Calculated properties

Calculations on the tetragonal NbV2Si (001) surface in P42/mmc with r2SCAN meta-GGA yield a surface energy of 2.2 J/m².

With r2SCAN meta-GGA, we obtain for the (10-2) surface of Ag5CuV2O8 in P1 (remark: may be polar) a surface energy of 0.5 J/m².